Simulation summary

* strontium calcium oxide SrCaO<sub>2</sub> in P-4m2: MS-B86bl volume 20.5 Å^3/atom
* Y2AgAl7 in P-4m2: PET-MAD-S 1.6 (machine-learned potential) frequency of the lowest Γ-point optical mode (negative values denote imaginary frequencies) 50.71 cm^-1
* Ag5Cu3 in P4/mmm, +1.5% uniaxial strain along [110]: PET-OMat-S (machine-learned potential) (remark: without LO-TO splitting) top zone-centre optical mode 217 cm^-1
* OI2 in I41/amd: r2SCAN+D3(BJ) volumetric mass density 5.330 g/cc, average distance from each atom to its closest neighbor 2.081 Å, a-axis length 8.481 Å, c-axis length 9.349 Å, first-shell ⟨d⟩ at the I site 2.081 Å
* NaFeO6Br in P312: hybrid DFT (HSE06) net spin moment 0.22 μ_B/atom
* Al<sub>2</sub>In<sub>4</sub>PSb<sub>5</sub> in P3m1: DFT-PBEsol Hill shear modulus 22.93 GPa, aggregate Young's modulus Y (VRH) 59.42 GPa, elastic modulus C<sub>11</sub> 80.94 GPa, elastic modulus C<sub>12</sub> 36.22 GPa, elastic modulus C<sub>13</sub> 25.95 GPa, elastic modulus C<sub>33</sub> 99.01 GPa
* Sn<sub>5</sub>Si<sub>2</sub>C in Cmm2: DFT (LDA) average DOS within approximately ±0.2 eV of the Fermi level 0.369 states/eV per atom
* AlB<sub>2</sub>N<sub>3</sub> in Imm2, at 2 gigapascals: DFT (r2SCAN) a-axis length 2.718 Å, cell parameter along the b axis 8.160 Å, c-axis length 3.906 Å, volumetric mass density 3.474 g/cc, average distance from each atom to its closest neighbor 1.612 Å, smallest first-neighbour distance of boron 1.569 Å
* titanium zinc nitride Ti<sub>3</sub>ZnN in Pm-3m: DFT-PBEsol average DOS within approximately ±0.2 eV of the Fermi level 0.680 states/eV per atom, isotropically averaged Drude plasma energy 3.100 eV, (ρλ)_avg over directions 14.34 10⁻¹⁶ Ω m²
* Au<sub>2</sub>SrBa<sub>4</sub>S<sub>7</sub>O in Cm, (100) plane strained biaxially by +1.5%: hybrid DFT (HSE06) frequency of the lowest Γ-point optical mode (negative values denote imaginary frequencies) 42.72 cm^-1
* strontium copper silicide Sr<sub>2</sub>CuSi in R3m: DFT (LDA) (remark: doubtful: it includes the strain energy of another functional's geometry) formation energy -0.31 eV per atom
* Al<sub>2</sub>SrS<sub>2</sub>Se<sub>2</sub> in Cccm: SG4 formation energy -1.29 eV per atom